DFT results

HCl on Al/Cu-terminated θ-CuAl₂(101)
functional: detailed balance with unit sticking on r2SCAN+rVV10//rev-vdW-DF2
remark: the same calculation in rev-vdW-DF2 missed its lab check on binding energies
log10(kd/s⁻¹) for desorption at 200 °C: 11.6
log10(kd/s⁻¹) for desorption at 300 °C: 12.0
log10(kd/s⁻¹) for desorption at 400 °C: 12.2

CH3NCCH2 adsorbed on Al-terminated Ni2Al3(10-11)
functional: detailed balance with unit sticking on RPBE//rev-vdW-DF2
remark: the same calculation in rev-vdW-DF2 missed its lab check on binding energies
log10(kd/s⁻¹) for desorption at 200 °C: -5.0
log10(kd/s⁻¹) for desorption at 300 °C: -0.8
log10(kd/s⁻¹) for desorption at 400 °C: 2.1

CH3CHCHC(CH3)O adsorbed on Al/Cu-terminated η2-CuAl(001) (axes b < c < a)
functional: detailed balance with unit sticking on r2SCAN+rVV10//rev-vdW-DF2
remark: the same calculation in rev-vdW-DF2 missed its lab check on binding energies
log10(kd/s⁻¹) for desorption at 200 °C: -12.3
log10(kd/s⁻¹) for desorption at 300 °C: -6.8
log10(kd/s⁻¹) for desorption at 400 °C: -3.0

Al(CH3)Cl2 adsorbed on Rh(100)
functional: detailed balance with unit sticking on RPBE//rev-vdW-DF2
remark: the same calculation in rev-vdW-DF2 missed its lab check on binding energies; some starts fell apart, so it may be short-lived
log10(kd/s⁻¹) for desorption at 200 °C: 6.3
log10(kd/s⁻¹) for desorption at 300 °C: 8.1
log10(kd/s⁻¹) for desorption at 400 °C: 9.4

SiCl3CH3 adsorbed on Ni/Si-terminated NiSi(010) (axes b < a < c)
functional: detailed balance with unit sticking on optB88-vdW//rev-vdW-DF2
remark: the same calculation in rev-vdW-DF2 missed its lab check on binding energies
log10(kd/s⁻¹) for desorption at 200 °C: 11.0
log10(kd/s⁻¹) for desorption at 300 °C: 11.8
log10(kd/s⁻¹) for desorption at 400 °C: 12.3

Al(C₂H₅)I₂ on aluminum-terminated D0₂₃-structured ZrAl₃(110)
functional: detailed balance with unit sticking on rev-vdW-DF2
remark: this method missed its lab check on binding energies; some starts fell apart, so it may be short-lived
log10(kd/s⁻¹) for desorption at 200 °C: -4.7
log10(kd/s⁻¹) for desorption at 300 °C: -0.8
log10(kd/s⁻¹) for desorption at 400 °C: 1.9

Al/Ru-terminated RuAl(110) with adsorbed RuF₄
functional: detailed balance with unit sticking on rev-vdW-DF2
remark: this method missed its lab check on binding energies; some starts fell apart, so it may be short-lived
log10(kd/s⁻¹) for desorption at 200 °C: -36.2
log10(kd/s⁻¹) for desorption at 300 °C: -26.7
log10(kd/s⁻¹) for desorption at 400 °C: -20.0

CH₃CH(CH₃)NH₂ on Al-terminated NiAl(100)
functional: detailed balance with unit sticking on RPBE//rev-vdW-DF2
remark: the same calculation in rev-vdW-DF2 missed its lab check on binding energies
log10(kd/s⁻¹) for desorption at 200 °C: 9.1
log10(kd/s⁻¹) for desorption at 300 °C: 10.4
log10(kd/s⁻¹) for desorption at 400 °C: 11.3

SiHBr₃ adsorbed on Si-terminated ZrSi₂(021) (axes c < a < b)
functional: detailed balance with unit sticking on optB88-vdW//rev-vdW-DF2
remark: the same calculation in rev-vdW-DF2 missed its lab check on binding energies
log10(kd/s⁻¹) for desorption at 200 °C: 10.9
log10(kd/s⁻¹) for desorption at 300 °C: 11.8
log10(kd/s⁻¹) for desorption at 400 °C: 12.4

Ti₅Si₃(0001) (Si/Ti-terminated) with adsorbed Ti(N(CH₃)₂)2Cl₂
functional: detailed balance with unit sticking on r2SCAN+rVV10//rev-vdW-DF2
remark: the same calculation in rev-vdW-DF2 missed its lab check on binding energies; run without spin, with rev-vdW-DF2's change with spin added
log10(kd/s⁻¹) for desorption at 200 °C: -17.3
log10(kd/s⁻¹) for desorption at 300 °C: -10.6
log10(kd/s⁻¹) for desorption at 400 °C: -6.0